With scalar-relativistic r2SCAN, we obtain for an isolated pair of neutral Al and Ti atoms (lowest electronic state found, spin-unrestricted) an expectation value of S² (0.45 Å apart) of 0.76, an expectation value of S² (0.5 Å apart) of 0.76, an expectation value of S² (0.6 Å apart) of 0.76, an expectation value of S² (0.7 Å apart) of 0.76, an expectation value of S² (0.8 Å apart) of 3.77 and an expectation value of S² (0.9 Å apart) of 8.85. Calculations on tetragonal P42/nmc ZrO2 with Sc substituting 6.25% of the cation sites and charge-compensating vacancies on 1.56% of the O sites (+2% biaxial strain relative to the polar phase's (111) plane, lowest-energy orientation for this phase, one Zr30Sc2O63 SQS cell) with r2SCAN+rVV10 (remark: this method missed its lab check; the tetragonal cell is distorted, and is tetragonal only on average) yield an energy relative to the polar Pca21 film of 4.1 meV per formula unit. Calculations on an O atom (neighbours Ga at 1.82 Å (which has 3 O), Zn at 1.89 Å (4 O), Zn at 1.97 Å (4 O); 3.32 Å from the defect) at an O vacancy (charge +1; the missing O was bonded to 2 In and 1 Ga; nearest metals In at 2.0 Å, Ga at 2.0 Å, In at 2.7 Å, Ga at 2.9 Å and Zn at 3.3 Å) in a-InGaZnO4 (low density, 5.53 g/cc) with LAK on r2SCAN geometries (remark: not checked against measurements; a learned potential made the glass; this form is never the stable one in HSE06) yield an isotropic ¹⁷O hyperfine coupling of -39.2 MHz, a principal ¹⁷O hyperfine value (smallest in size) of -26.2 MHz, a principal ¹⁷O hyperfine value (middle in size) of -27.1 MHz and a principal ¹⁷O hyperfine value (largest in size) of -64.3 MHz. Calculations on the aqueous cleavage of the Si-Si bond of SiH2(OH)-SiH3 (a cluster model of silicon) by F⁻ (3 further explicit waters, etchant at 1 mol/L, associative path) with ωB97M-V/SMD//B3LYP-D4 (remark: this method missed its lab check) yield a Gibbs energy barrier at 25 °C (largest rise from the reactants or any minimum reached first) of 48.2 kJ/mol, a log10 of the Eyring rate per bond in s⁻¹ (25 °C, 1 mol/L of etchant) of 4.4 and a log10 of the second-order Eyring rate constant per bond in L mol⁻¹ s⁻¹ (25 °C, dilute limit) of 4.4. Calculations on one Mn atom on free-standing pristine monolayer 1T-PtSe2 with rev-vdW-DF2 on r2SCAN+rVV10 geometries (remark: not checked against measurements; may not be converged; a trap on the path costs more to leave; assumes that the spin changes freely) yield a barrier to pass through the sheet from where it lands of 0.72 eV. Calculations on an O atom (bonded to 3 Ga; 2.95 Å from the defect) at an O vacancy holding one H (charge -1; as H on metal; the missing O was bonded to 3 Ga; nearest metals Ga at 1.5 Å, Ga at 1.7 Å, Ga at 2.1 Å, Ga at 3.2 Å and Ga at 3.4 Å) in amorphous Ga-Zn oxide (Ga:Zn = 5:1) with HSE06 on r2SCAN geometries (remark: such values missed their lab check; a learned potential made the glass; metals trap two of the electrons, and in HSE06 such forms are almost never as stable as charge +1) yield a quadrupole coupling C_Q of ¹⁷O of 6.34 MHz. With transition-state theory on PBEsol with r2SCAN+rVV10's prefactor, we obtain for an isolated rhenium adatom at an A step on Re(0001) (remark: the same calculation in r2SCAN+rVV10 missed its lab check on barriers) a rate per path of hopping on the terrace (25 °C) of 30 s⁻¹, a rate per path of hopping on the terrace (100 °C) of 4900 s⁻¹, a rate per path of hopping on the terrace (250 °C) of 1.6e+06 s⁻¹ and a rate per path of hopping on the terrace (400 °C) of 3.9e+07 s⁻¹. With r2SCAN+rVV10, we obtain for the etch step F2(g) → F (on a further Si and a further Si) + F (on the site's own Si), with the surface's Si-Si parted (the first reaction of F2 near the Si-Si dimer bond of (*Ge)2(*SiH)SiH; Ge in place of two of the site's Si neighbours) on (2×1) Si(100) with H on every dimer atom, one each (1.18 nm² surface cell) a zero-point correction to the reaction energy (from the separated reactants to the product) of 0.05 eV.